| formula | symmetry | functional | mean distance between the niobium site and the 6 closest atoms [Å] |
|---|---|---|---|
| HfNbTe₄ | P2/m, no. 10 | rev-vdW-DF2 | 2.826 |
| NbMo₃S₆Se₂ | Pm, no. 6 | r2SCAN+D3(BJ) | 2.479 |
| Nb₅C₂N₃ | C2/m, no. 12 | r²SCAN | 2.224 |
| GaNbS₂Se₂ | Pm, no. 6 | PBE+D3(BJ) | 2.533 |
| Nb₃VO₈ | C2/m, no. 12 | PBEsol | 2.018 |
| HfNbO₄ | C2/m, no. 12 | PBE | 2.080 |